Simulation summary

- ScLi2RbSb2 (space group P-3m1): SG4 lowest optical phonon at the zone centre (negative if imaginary) 57.11 cm⁻¹
- VAu2 (space group I4/mmm): DFT (PBEsol) (remark: not the ground state) lowest optical phonon at the zone centre (negative if imaginary) 126.8 cm⁻¹
- Ge2Sn3S7Se3 (space group P3m1): rVV10 lowest optical phonon at the zone centre (negative if imaginary) 14.57 cm⁻¹
- Co2W (space group Fd-3m): SevenNet-0 (machine-learned potential) lowest optical phonon at the zone centre (negative if imaginary) -96.44 cm⁻¹